Q: What does PET-OMat-S (machine-learned potential) give for the (100) surface of orthorhombic ordered GaP0.4Sb0.6 [Imm2, orthorhombic] (film thickness 4.1 Å)?
A: The specific surface energy is 0.39 J m-2.

Task: estimate the PBEsol result for a neutral Ge vacancy in cubic Al1 Ge1 V6 [Pm-3, cubic] (32-atom host supercell).
Answer: density of states N(E) averaged over approximately EF ± 0.4 eV 1.425 states/eV per atom, total spin magnetic moment of the cell 0.000 Bohr magnetons and largest local magnetic moment (spin contribution) 0.000 Bohr magnetons